Simulation summary

When (tert-butyl)phosphine adsorbed on amorphous SiO$_2$ film surface with an areal OH density of 4.1/nm² (1.45 nm² periodic slab model) is calculated with transition-state theory on optB88-vdW//r²SCAN+rVV10 (remark: not checked against measurements; one patch of a glass that a learned potential made; the slab has a lower form), the Arrhenius parameter E$_a$ of molecular desorption at 250 °C is 0.91 eV, the base-10 logarithm of the rate constant for desorption of the intact molecule in s⁻¹ at 150 °C is 5.8, the base-10 logarithm of the rate constant for desorption of the intact molecule in s⁻¹ at 250 °C is 7.9, the base-10 logarithm of the rate constant for desorption of the intact molecule in s⁻¹ at 350 °C is 9.3 and the base-10 logarithm of the rate constant for desorption of the intact molecule in s⁻¹ at 450 °C is 10.3. We ran r²SCAN+rVV10//rev-vdW-DF2 on the surface reaction CHCC_ads → CH_ads + C2_ads on TaSi$_2$(10-12), Si termination (remark: the same calculation in rev-vdW-DF2 missed its lab check; the surface itself rearranges) and found that its reaction barrier measured from the adsorbed reactant is 1.47 eV. We ran HSE06 on r²SCAN geometries on a Zn atom (neighbours O at 1.96, 2.03, 2.04 and 2.07 Å; nearest metal Zn at 3.05 Å; 2.4 Å from the defect) at interstitial H (charge +1; as a hydroxyl; nearest metals Zn at 2.4 Å, Zn at 2.4 Å, Zn at 2.6 Å, Zn at 2.8 Å and Zn at 2.8 Å) in a-GaZnO (Ga:Zn = 1:5) (remark: such values missed their lab check; a learned potential made the glass; includes a lasting rearrangement of the glass) and found that its ⁶⁷Zn quadrupolar coupling constant C_Q is 18.9 MHz and its quadrupole asymmetry parameter η is 0.72. We ran r²SCAN-D4//ωB97X-D3(BJ) on the gas-phase dissociation AlF3(OMe2) → AlF3 + Me2O (remark: not checked against measurements) and found that its BDE at 0 K is 1.54 eV. We ran rev-vdW-DF2 on CH$_2$C(O)CHCC(CC)CC on Ru(10-11) and found that its q$_{Bader}$(ads) is -2.24 e, its Δφ on adsorption at 1.59 nm² per adsorbate is -0.31 eV and its ω$_{max}$ of the adsorbate (harmonic) is 3060 cm⁻¹. When a freestanding 1.17 nm (100) film of NbP in I4$_1$md (7-monolayer film, J ∥ [001], 300 K) is calculated with DFT (r2SCAN) (remark: not checked against measurements; magnetic here, unlike the bulk, perhaps spuriously; functionals differ widely on its moments), the G$_{ball}$/W is 2.07 G₀/nm, the conductance per unit cross-section in the ballistic limit is 0.137 ×10¹⁵ S/m², the bulk-normalized ballistic conductance per area is 5.41, the conductivity ratio σ/σ$_{bulk}$ assuming equal, constant relaxation times is 3.00 and the G↑/(G↑ + G↓) in the ballistic limit (↑ = majority spin) is 57 %. We ran r²SCAN+rVV10 on a surface Hf atom (bonded to 6 O, and to Br of the adsorbate; 1.8 Å below the adsorbate-free surface's top heavy atom; one of 3 alike) beside reacted HfBr4 (split into Br3Hf (on Hf and O) and Br (on Hf)) on monoclinic HfO$_2$(-111) hydroxylated to 2.3 bridged and 2.3 terminal OH groups/nm² (surface concentration Γ = 0.76 nm⁻²) (remark: other products may be lower) and found that its d$_{min}$(Hf–O) is 2.03 Å, its longest Hf–O bond length is 2.39 Å and its Hf(surface)-Br(adsorbate) bond distance is 2.97 Å. When the reaction H2* → 2 H* on Ir(111) precovered with 1.2 (MeCp) per nm² (1.61 nm² cell) is calculated with r²SCAN+rVV10//rev-vdW-DF2 (remark: the same calculation in rev-vdW-DF2 missed its lab check on clean surfaces' barriers; a stray imaginary mode, so a lower structure may lie near; the saddle is mainly another motion than the bond's breaking), the reaction barrier measured from the adsorbed reactant is 0.08 eV, the reverse activation energy relative to the separately adsorbed products is 1.06 eV and the transition-state level on the energy profile, with the gas-phase reactant as zero is -0.01 eV. When the gas-phase reaction ZnCl(NC4H8) → ZnCl + NC4H8 (NC4H8: pyrrolidino) is calculated with a collision-limit estimate on CCSD(T)//PBE0-D3(BJ) (remark: not checked against measurements), the log10 of an upper bound on the high-pressure rate constant in s⁻¹ at 200 °C is -14.1, the log10 of an upper bound on the high-pressure rate constant in s⁻¹ at 300 °C is -8.4 and the log10 of an upper bound on the high-pressure rate constant in s⁻¹ at 400 °C is -4.4. We ran DFT (r2SCAN) on the recoil ejection of H from the surface of Si(111), with one H on each top Si atom (kick along the outward normal to the H atom, which has 1 H-Si bond to the surface and is outermost, 1.15 nm² cell at 0 K) (remark: this method missed its lab check on differences between elements' cohesive energies) and found that its single-point removal energy of neutral H with no geometry optimization is 3.51 eV. We ran rev-vdW-DF2 on CH$_3$NCCH adspecies on the Al termination of RuAl(100) (remark: this method missed its lab check) and found that its reaction energy to form it from the gases CH$_4$, NH$_3$ and H$_2$ is 3.43 eV. When a Ga atom (bonded to 4 O; 3.65 Å from the defect) at an O vacancy (charge 0; the missing O was bonded to 2 Ga and 1 Zn; nearest metals Zn at 1.4 Å, Ga at 1.7 Å, Ga at 2.8 Å, Ga at 3.6 Å and In at 3.7 Å) in a-InGaZnO$_4$ at a low density of 5.24 g/cm³ is calculated with DFT (r2SCAN) (remark: not checked against measurements; a learned potential made the glass; with the core hole its sign may differ), the Ga 1s binding energy shift in the initial-state approximation, relative to the Ga mean in the pristine film is -0.51 eV and the initial-state gallium 1s core-electron binding energy minus that of the same atom without the defect is -0.45 eV.